Calculations on the Gd3NbO7(100) (Cmcm)/ZrCoBi(110) (F-43m) heterojunction with r²SCAN+rVV10 with HSE06 band edges (remark: 4f levels left out) yield a ΔE_v (Gd3NbO7 relative to ZrCoBi) of -2.86 eV and a ΔE_c (Gd3NbO7 relative to ZrCoBi) of 0.10 eV.

Calculations on YCu5 on ZnO(0001) with r²SCAN with HSE06 band edges (remark: this method failed its lab check) yield an electron barrier height of -0.46 eV and a hole barrier height of 2.96 eV.

With r²SCAN+rVV10, we obtain for a PbSe(110) (Fm-3m)/Te(10-10) (P3121) junction a separation work of 0.40 J/m^2, a d_min (film–substrate) of 3.43 angstrom and an interface dipole (ID) of 0.39 eV.

With HSE06, we obtain for substitutional Se on the As site at the Pt(001)/GaAs(001) interface (1.56×10¹⁴ atoms/cm²) (remark: a lone dopant may differ; an idealized interface; the same calculation in r2SCAN failed its lab check on Si and Ge) a dopant energy on the As sublattice deep inside GaAs, relative to the primary interface site of 1.30 eV, a relative energy E_rel at the arsenic site in the 4th atomic plane of GaAs (main interface site as reference) of 0.37 eV and an energy change on moving the impurity from the main interface site to the As site in the second atomic layer of GaAs of 0.00 eV.